crystal; space group; method; permittivity at 633 nm (ε1); permittivity at 633 nm (ε2)
Ba2Ag4Ga3Sn; P-4m2; r²SCAN; -11; 16